DFT results

non-crystalline InGaZnO₄, Ga atom (with a share of the trapped electrons; neighbours O at 1.86, 1.87 and 1.99 Å; nearest metal Zn at 2.34 Å; 3.66 Å from the defect) at interstitial H (charge -1; as a hydroxyl; nearest metals Zn at 2.4 Å, Zn at 2.5 Å, Zn at 2.6 Å, In at 2.6 Å and Ga at 2.8 Å) by LAK on r2SCAN geometries (remark: such values missed their lab check; a learned potential made the glass; it may ionize in a larger cell; metals trap two of the electrons, and in HSE06 such forms are almost never as stable as charge +1) -> quadrupole coupling C_Q of ⁷¹Ga 27.0 MHz, field-gradient asymmetry η 0.48
an isolated pair of neutral Ar and Rh atoms, lowest electronic state found, spin-unrestricted by scalar-relativistic r2SCAN -> expectation value of S² (0.6 Å apart) 0.75, expectation value of S² (0.7 Å apart) 0.75, expectation value of S² (0.8 Å apart) 0.75, expectation value of S² (0.9 Å apart) 0.76, expectation value of S² (1 Å apart) 0.76, expectation value of S² (1.1 Å apart) 0.76
Ni(C₂H₅)Cl* on Al/Ni-terminated NiAl(110) by optB88-vdW//rev-vdW-DF2 (remark: the same calculation in rev-vdW-DF2 missed its lab check) -> formation energy (against Ni(s), CH4(g), HCl(g) and H2(g)) 0.42 eV
Ir(cyclo[C(CH₂)CHCHCHCH]) adspecies on the (111) surface of iridium by rev-vdW-DF2 -> shortest bond from adsorbate Ir to surface Ir 2.49 Å, shortest bond from adsorbate C to surface Ir 2.18 Å, longest Ir-C bond length within the adsorbate 2.24 Å, longest C-C bond length within the adsorbate 1.48 Å
the gas-phase dissociative ionization e⁻ + InMe(NH3) → InMe⁺ + NH3 + 2 e⁻ by B2GP-PLYP-D3(BJ)//ωB97X-D3(BJ) (remark: not checked against measurements) -> thermochemical threshold energy at 0 K 7.64 eV
S at the Σ13 (431)[-111] symmetric tilt grain boundary in fcc Cu, substituting for Cu 1.2 Å from the boundary plane, one solute atom per 0.98 nm² by r²SCAN (remark: this method missed its lab check) -> segregation energy from a substitutional site in bulk Cu (negative if bound) -0.61 eV
potarite (PdHg) (space group P4/mmm), r2SCAN structure by r2SCAN+SOC -> ballistic conductance per area (across the (001) plane) 0.747 ×10¹⁵ S/m², ballistic conductance per area (across the (100) plane) 0.571 ×10¹⁵ S/m², ballistic conductance per area (across the (110) plane) 0.479 ×10¹⁵ S/m², ballistic conductance per area (across the (101) plane) 0.579 ×10¹⁵ S/m², ballistic conductance per area (across the (111) plane) 0.565 ×10¹⁵ S/m²
C₂H₂ adsorbate on non-crystalline SiO₂ with an areal density of 4.1 OH groups per nm², adsorbed as the whole molecule, 0.69 per square nanometre by r2SCAN+rVV10 (remark: this method missed its lab check; one small patch, and a learned potential made the glass; the surface is metastable, as it has a lower form; at best metastable, as a reacted form is lower in r2SCAN+rVV10) -> adsorption energy (negative if bound) -0.47 eV
the reaction cyclo[C(CH3)CH2CH2CH2CH]* → cyclo[C(CH3)CH2CH2CHCH]* + H* on Si-terminated PtSi(011) (axes b < a < c) by rev-vdW-DF2 (remark: not checked against measurements) -> reaction energy (each species adsorbed separately) -0.11 eV
tetragonal Hf₀.₇₅Zr₀.₂₅O₂ in P42/nmc with non-compensating O vacancies at 1.56% of the O sites, unstressed, disorder represented by a single Hf₂₄Zr₈O₆₃ quasirandom cell by PBEsol (remark: the same calculation in r2SCAN+rVV10 missed its lab check; functionals disagree widely) -> mean static permittivity (at fixed strain) 74.3, lowest principal static permittivity (at fixed strain) 18.6, middle principal static permittivity (at fixed strain) 101.1, highest principal static permittivity (at fixed strain) 103.3
otherwise H-terminated Si(110), band of the Si-H stretch of SiH bonded to three Si (2 modes per cell) at the reacting site before the step BH3(g) → BH2* + H* (at two bonded surface atoms (bare Si and bare Si)), in-plane cell area of 1.3 nm² by rev-vdW-DF2 (remark: not checked against measurements) -> infrared intensity (per cell, field normal to the surface) 20 km/mol
(101)-oriented TiO₂/SnO₂ superlattice in the rutile structure, alternating layers 1 and 1 cation planes thick, mechanically free by PBEsol (remark: not checked against measurements) -> energy relative to 0.5 rutile TiO2 + 0.5 rutile SnO2 122.3 meV per formula unit
gaseous SiHF3 by PBE0-D3(BJ) -> Si-H distance (centre to ligand) 1.460 Å, Si-F distance (centre to ligand) 1.573 Å, intrinsic atomic orbital charge on the central Si 1.83 e, Bader charge on the central Si 3.20 e
*Ta(NH)Cl₅ → *Ta(HCl)NCl₄ on ε-TaN(101̄1) (N-terminated) by r2SCAN+rVV10//rev-vdW-DF2 (remark: this method puts whole depositions too far uphill) -> reaction energy (each species adsorbed separately) 1.21 eV
decomposition of adsorbed Mo(C₆H₆)(CO)₃ to adsorbed Mo(C₆H₆)(CO)₂ and adsorbed CO on Mo(110) with 11.4 preadsorbed O atoms per nm², in-plane cell area 1.75 nm² by rev-vdW-DF2 (remark: this method missed its lab check on clean surfaces' barriers; the layer has a lower arrangement that the search missed; the layer rearranges into a higher form than its reference, and a lower one may exist; the clean surface's cell may differ in width) -> energy of the transition state less that on the clean surface, both relative to the gas 3.24 eV
glassy Zn₂SiO₄, reaction Zn-O + H2O → Zn-OH + H-O of one molecule with one Zn-O bond, site: one bond selected for low TS energy, length: 1.93 Å, attacked Zn neighbours: 4 O, leaving O neighbours: 1 Si + 2 Zn, angles to the bond at O: 107°, 117° by rev-vdW-DF2 on r2SCAN+rVV10 geometries (remark: not checked against measurements; a learned potential made the glass; other bonds change too; the search is unsure in glasses with a metal) -> energy of the molecule beside the bond before it reacts (relative to the free gas and the empty glass) -0.87 eV